{"formula": "Pd2BaGe(11-20) slab", "sg": "P63/mmc, hexagonal", "case": "8.8 Å film", "xc": "BLYP", "remark": "doubtful", "electronic density of states near the Fermi level (within about 0.2 eV) [states/eV per atom]": 0.809}
{"formula": "chalcopyrite CdSiAs2", "sg": "I-42d, tetragonal", "case": "nickel atom occupying a cadmium lattice site, 1 in 8", "xc": "r²SCAN", "cell spin magnetic moment [μB]": 1.924, "largest on-site spin moment [μB]": 1.031}